Calculated properties

Q: What does r2SCAN meta-GGA give for an O atom (bonded to 2 Ga; 3.81 Å from the defect) at an O vacancy (charge +2; the missing O was bonded to 3 Ga; nearest metals Ga at 1.6 Å, Ga at 2.2 Å, Ga at 2.6 Å, Ga at 3.3 Å and Ga at 3.4 Å) in a-GaZnO (Ga:Zn = 5:1) (remark: such values missed their lab check; a learned potential made the glass; includes a lasting rearrangement of the glass)?
A: The C_Q(¹⁷O) is 4.98 MHz and the electric-field-gradient (EFG) asymmetry η is 0.76.

Task: estimate the ωB97M-V/SMD//B3LYP-D4 result for the second transition state in the aqueous cleavage of the Ti-N bond of Ti(OOH)(OH)2-NHTi(OH)3 (a cluster model of titanium nitride in peroxide) by H2O2 (keeping its O-O bond) (3 further explicit waters, etchant at 1 mol/L, a path on which the metal first binds the new group; at this point: H transfer).
Answer: Wiberg bond order between the central Ti and the leaving N 0.61, IAO charge on the central Ti atom 1.46 e and charge of the departing N atom in the intrinsic atomic orbital basis -0.93 e

Task: estimate the r2SCAN+rVV10 on rescaled r2SCAN geometries result for one P atom captured by the N monovacancy in molybdenum mononitride (MoN) (Pnma, No. 62) (remark: not checked against measurements; the small cell strains the interstitial, raising its energy).
Answer: log₁₀ c_v for 50% P trapping at 100 °C (c_v in vacancies per host atom) -60.7, log₁₀ c_v for 50% P trapping at 400 °C (c_v in vacancies per host atom) -33.5 and log₁₀ c_v for 50% P trapping at 800 °C (c_v in vacancies per host atom) -20.9

Task: estimate the r2SCAN meta-GGA result for a Ga atom (bonded to 5 O; 3.91 Å from the defect) at an O vacancy (charge +2; the missing O was bonded to 3 In and 1 Ga; nearest metals Ga at 1.8 Å, In at 2.1 Å, In at 2.1 Å, In at 2.6 Å and Ga at 3.8 Å) in a-InGaO (In:Ga = 2:1) (remark: not checked against measurements; a learned potential made the glass; includes a lasting rearrangement of the glass; without the cell's charged background, about 0.2 eV higher per unit of positive charge; with the core hole its sign may differ).
Answer: initial-state chemical shift of the Ga 1s binding energy from its mean in the defect-free film 0.03 eV and defect-induced initial-state shift in the Ga 1s binding energy of the same atom 0.03 eV

Q: What does RPBE//rev-vdW-DF2 give for dissociation of adsorbed SiH₃N(CH₃)₂ into adsorbed N(CH₃)₂ and SiH₃ on the Si-terminated (111) surface of C54 TiSi₂ carrying 8.8 Br atoms per nm² (A = 1.36 nm²) (remark: the surface itself rearranges; an adsorbed state may be short-lived; it may split as it lands; the layer has a lower arrangement that the search missed; the layer rearranges into a higher form than its reference, and a lower one may exist; the search may have missed a lower arrangement of the layer; may include a further rebuilding of the surface; the layer is metastable; only an estimate, as no saddle converged; the reactant is unbound in this method, so this means little)?
A: The activation energy from the adsorbed reactant is 3.56 eV.

Task: estimate the ωB97X-D3(BJ) result for gaseous GeCl3(hfac)⁺ (doublet, cation of: trichloro(hexafluoroacetylacetonato)germane).
Answer: Hirshfeld spin density on the hexafluoroacetylacetonato (hfac) ligand 0.98

Task: estimate the r2SCAN+rVV10 result for a C atom (bonded to 3 H, and to 2 Mo of the surface) of intact adsorbed AlHMe2 on uncovered (110) face of molybdenum (0.89 nm⁻² coverage) (remark: partly dissociated, with a bond stretched by over 18%; at best metastable, as a reacted form is lower).
Answer: minimum C–H bond length 1.10 Å, longest C-H bond distance 1.14 Å, length of the shortest bond from carbon to surface molybdenum 2.33 Å, longest C–Mo bond length to the surface 2.54 Å and height h above the top non-H atom of the adsorbate-free slab 2.1 Å

Q: What does HSE06 hybrid DFT give for interstitial Cu in MgZnO2 (Pmc21) (an ordered alloy, with the pure elements as reservoirs) (remark: a lower state may be missing; not checked against measurements)?
A: The formation energy (E_F = E_g/2) is 2.16 eV, the stable charge state q at midgap E_F is 1 e, the ΔE_f(q = +2) with the Fermi energy at the VBM is -0.77 eV and the ΔE_f(q = +1) with the Fermi energy at the VBM is 0.23 eV.

Task: estimate the PBEsol ΔSCF on r2SCAN+rVV10 geometries result for a surface Cl atom (bonded to Si of the adsorbate; 0.1 Å below the adsorbate-free surface's top heavy atom) beside reacted SiCl2 (turned into Cl3Si (with Cl from the slab, on Si)) on Si(100)-(2×1), with one Cl on each dimer atom (coverage 0.85 per nm²) (remark: its lab check passed, but had no case like this; other products may be lower).
Answer: binding energy E_b of the chlorine 2p3/2 level with respect to the vacuum level of the surface without adsorbates (calibrated to one measured line) 204.79 eV

Task: estimate the HSE06 hybrid DFT result for a W_In center in indium gallium zinc oxide (InGaZnO₄) (P2/m, No. 10) (Ga and Zn ordered in rows, charge +2, spin 1/2, on the In site with 6 O at a mean 2.19 Å, about Ci symmetry, nucleus: O with 1 Ga at 1.97 Å and 3 In at 2.17 to 2.27 Å, 3.95 Å from the atom with the most spin, mean of 2 alike) (remark: sensitive to the k-mesh).
Answer: atomic p spin population ρ_p (PAW sphere) 0.004 electrons

Q: What does G0W0@ωB97X-D3(BJ)//ωB97X-D3(BJ) give for gaseous AsH(SiH3) (name: hydrido(silyl)arsenic) (remark: not checked against measurements)?
A: The vertical ionization energy from occupied level 7 (counted from the HOMO, degenerate levels as one) is 17.4 eV, the vertical ionization energy from occupied level 8 (counted from the HOMO, degenerate levels as one) is 19.6 eV and the vertical ionization energy from occupied level 9 (counted from the HOMO, degenerate levels as one) is 20.3 eV.

Q: What does r2SCAN on HSE06 geometries give for the (Ge_Al–Zn_Al) defect complex in wurtzite aluminium nitride (charge -1, spin 1/2, about C1 symmetry, nucleus: Al with 4 N at 1.89 to 1.90 Å, 5.22 Å from the atom with the most spin) (remark: this charge is never the stable one)?
A: The ²⁷Al quadrupolar coupling constant is 1.97 MHz and the Voronoi atomic spin population ρ is 0.004 electrons.

Q: What does HSE06 hybrid DFT give for a Co_Ge center in α-germanium (at the measured lattice, charge 0, spin 1/2, about C3v symmetry, nucleus: Ge with 4 Ge at 2.44 to 2.46 Å, 3.99 Å from the atom with the most spin, mean of 3 alike) (remark: may be spin-contaminated)?
A: The Voronoi atomic spin population ρ is -0.002 electrons, the N_s↑ − N_s↓ in the atom's PAW sphere is 0.002 electrons and the atomic p spin population ρ_p (PAW sphere) is -0.006 electrons.

Task: estimate the PBEsol ΔSCF on r2SCAN geometries result for an O atom (bonded to 1 Ti at 1.92 Å, 1 Mo at 2.01 Å and 1 Hf at 2.05 Å; bonded to the added Ti; 1.9 Å into the monoclinic HfO2(010) from the electrode's outer plane) at Ti on Hf's site (3.2 Å into the monoclinic HfO2(010) from the electrode's outer plane) in a stack of monoclinic HfO₂(010) film with Mo(110) top and bottom electrodes and 5.6 × 10¹⁴ cm⁻² of extra oxygen (remark: atoms' shifts narrowly missed their lab check; one small model of the interface; the shift's zero is unsure by a few tenths of an eV).
Answer: O 1s core-level shift relative to the mean binding energy 3 to 5.5 Å from the metal in defect-free monoclinic HfO₂(010) -0.91 eV, O 1s ΔBE, initial-state part (ref. mean line 3–5.5 Å from the metal in defect-free m-HfO₂(010)) -0.31 eV and final-state term of ΔE_B(O 1s) relative to the mean E_B at 3–5.5 Å from the metal in defect-free monoclinic HfO₂(010) -0.60 eV

Q: What does PBEsol on r2SCAN geometries give for Feᵢ migration in molybdenum monocarbide (MoC) (P-6m2, No. 187) (remark: not checked against measurements)?
A: The migration barrier within the (001) plane is 1.43 eV, the upper bound on the migration barrier for three-dimensional diffusion is 3.88 eV and the highest saddle-point energy along the Fe diffusion path relative to bulk Fe is 6.89 eV.

Task: estimate the r2SCAN meta-GGA result for interstitial H next to interstitial O in monoclinic HfO2 (P21/c) (net spin 1 μB at charge +2 and 0 μB at charge +1, in a metastable form at charge +1) (remark: the pair isn't bound at some charges; one charge is only metastable; such values missed their lab check).
Answer: Franck–Condon shift d_FC in charge state +1, from the geometry of charge state +2 1.49 eV

Task: estimate the r2SCAN ΔSCF result for the (O_N–Sc_Ga) defect complex in α-gallium(III) nitride (charge +1, atom: O with 3 Ga at 2.01 to 2.03 Å and 1 Sc at 2.08 Å, part of the defect) (remark: such values missed their lab check).
Answer: O 1s core-level binding energy shift relative to substitutional O on the N site in charge state +1 -0.08 eV, initial-state component of the O 1s XPS chemical shift, referenced to oxygen substituting for nitrogen in the +1 charge state -0.21 eV and O 1s XPS shift due to final-state effects (referenced to oxygen substituting for nitrogen in the +1 charge state) 0.13 eV

Q: What does RPBE//rev-vdW-DF2 give for the reaction Ni(dmap)2* → Ni(dmap)* + dmap* on Ni/Si-terminated NiSi(111) precovered with 13.0 Si per nm² (1.54 nm² cell, dmap: 1-dimethylamino-2-propoxide) (remark: the surface itself rearranges; the search may have missed a lower arrangement of the layer)?
A: The reverse activation barrier from the separately adsorbed products is 3.54 eV.

Task: estimate the r2SCAN+rVV10 result for the reaction OH* + AcOH → OAc* + H2O (surface group's replacement) on bixbyite-structure In₂O₃(111) surface hydroxylated with 3.4 bridge-bonded OH per nm² (surface supercell of 1.78 nm²) (remark: a more strongly bound state lies off this path).
Answer: zero-point correction to E_ads before reaction 0.01 eV

Task: estimate the HSE06 on r2SCAN geometries result for titanium interstitial in amorphous Si₄O₅N₂ (most stable site in each amorphous cell, cell-averaged) (remark: not checked against measurements; a learned potential made the glass; charge or spin leaves the guest in some cells; an electronic state is unsure).
Answer: (3+/2+) charge transition level above the VBM 0.80 eV and (2+/+) charge transition level above the VBM 2.07 eV

Q: What does rev-vdW-DF2 give for SiH₃N(CH₃)₂* → SiH₂N(CH₃)₂* + H* on Si-terminated IrSi(011) (b < a < c) with 5.1 F nm⁻² preadsorbed (A = 1.57 nm²) (remark: this method missed its lab check on clean surfaces' barriers; only an estimate, as no saddle converged; the clean surface's value is doubtful)?
A: The transition-state energy relative to that on the clean surface, both referenced to the gas phase is 0.44 eV.

Q: What does r2SCAN+rVV10//rev-vdW-DF2 give for the reaction Hf(N(CH3)2)(NH2)(Cp)* + H* → Hf(NH2)(Cp)* + HN(CH3)2* on Hf/N-terminated HfN(100) (remark: the same calculation in rev-vdW-DF2 missed its lab check; the saddle is only one stage's, and another may be higher; DFT didn't follow the whole path)?
A: The ΔE‡ from the separately adsorbed reactants is 2.27 eV.

Task: estimate the r2SCAN+rVV10 on rescaled PBEsol geometries result for the (320) facet of iridium (Ir) (Fm-3m, No. 225) (stepped surface with (110) terraces, unreconstructed) (remark: not checked against measurements).
Answer: workfunction 5.01 eV
In experiments on Ir (fcc, Fm-3m), the work function is 5.27 eV (298 K).

Task: estimate the HISS result for a V_Zn center in zinc blende ZnSe (F-43m, No. 216) (overall spin moment 1 μB when the defect charge is -1, 0 μB when it is -2) (remark: such barriers missed their lab check, and real ones can be far lower).
Answer: classical barrier to electron trapping by the defect in charge state -1, from configuration-coordinate curves 1.31 eV

Task: estimate the r2SCAN+rVV10//rev-vdW-DF2 result for an adlayer of Me-amd on Al/Ru-terminated RuAl(110) (1.01 nm² cell, Me-amd: N,N'-dimethylacetamidinate) (remark: not checked against measurements; the surface itself rearranges; at best metastable in rev-vdW-DF2; a forced packing, past saturation; the slab's lower magnetic state isn't used).
Answer: integral formation energy per adsorbate at 4.9 nm⁻² coverage, vs. CH₄(g), NH₃(g) and H₂(g) 5.14 eV

Q: What does DD-PBE0 on HSE06 geometries give for the (C_O–La_Al) defect complex in sapphire (aluminium oxide) (charge +1, spin 1/2, about C1 symmetry, nucleus: Al with 6 O at 1.83 to 2.03 Å, 2.53 Å from the atom with the most spin) (remark: this charge is never the stable one)?
A: The Voronoi atomic spin population ρ is 0.005 electrons.

Q: What does HISS + one-dimensional multiphonon theory with HSE06 coupling give for the (Li_Ga–V_O) defect complex in beta-gallia (C2/m, No. 12) (CN(Ga site) = 6 O at 2.00 Å on average, CN(O site) = 3 Ga at 1.87 Å on average, total moment 1 μ_B in the -1 charge state and 0 μ_B in the -2 charge state, using the metastable structure of the -1 charge state) (remark: one charge is never the lowest (negative U); the host also self-traps holes; other routes probably dominate; such values missed their lab check badly, and real capture can be far faster)?
A: The direct non-radiative multiphonon capture cross-section for holes at 300 K, defect initially in charge state -2 is 9e-21 cm².

Task: estimate the r2SCAN meta-GGA result for P_Nb in a-NbN (avg. over sites) (remark: not checked against measurements; a learned potential made the glass; some hops don't start from their lowest state; sites were chosen for an easy hop of the host's atom).
Answer: vacancy-mediated migration barrier into an adjacent Nb vacancy 1.01 eV

Task: estimate the r2SCAN on HSE06 geometries result for the (Ga_Zr–V_O) defect complex in m-zirconium oxide (charge -2, spin 1/2, on the O site with 3 Zr at a mean 2.09 Å, about C1 symmetry, nucleus: Ga with 2 O at 1.93 to 2.14 Å, part of the defect, 2.99 Å from the atom with the most spin) (remark: the isotropic part lacks core polarization; in a test radical the isotropic part was over 25% off the all-electron value).
Answer: ⁶⁹Ga isotropic hyperfine coupling -93.5 MHz and axial hyperfine coupling constant b of ⁶⁹Ga (with A∥ = a + 2b) 13.2 MHz

Q: What does DD-PBE0 on HSE06 geometries give for the (Sn_Si–Cuᵢ) defect complex in alpha-quartz silicon dioxide (charge 0, spin 1/2, about C1 symmetry, nucleus: O with 1 Si at 1.61 Å, 1 Cu at 1.97 Å and 1 Sn at 2.10 Å, 2.1 Å from the atom with the most spin) (remark: this charge is never the stable one)?
A: The ¹⁷O isotropic hyperfine coupling constant is -13.0 MHz, the ¹⁷O dipolar hyperfine coupling T (A∥ = a_iso + 2T) is -1.30 MHz and the Voronoi atomic spin population ρ is 0.005 electrons.

Task: estimate the rev-vdW-DF2 result for (CH3)2NNH2 adsorbed on Rh(111) precovered with 9.9 CO per nm² (1.01 nm² cell) (remark: this method missed its lab check on clean surfaces).
Answer: adsorption energy, with more negative values meaning stronger binding -1.75 eV and adsorption energy difference from the bare surface (positive if weaker) -0.05 eV

Task: estimate the r2SCAN+rVV10 result for the reaction Si-O + HCl → Si-Cl + H-O of one molecule with one Si-O bond in borosilicate glass with four B to 15 Si (modelled as Si30B8O72) (at one 1.62 Å bond picked as typical, with the attacked Si bonded to 4 O, and the leaving O to 2 Si at an angle of 130° to the bond, at the transition state) (remark: the glass is a bond-switching model; the highest of 2 saddles).
Answer: distance of the departing oxygen atom from the attacked silicon atom 2.28 Å, separation between the Si under attack and the incoming molecule's Cl 2.14 Å, distance d(Cl–H) between the molecule's Cl and the H being transferred 2.50 Å and d(O_leaving–H_transferred) 0.98 Å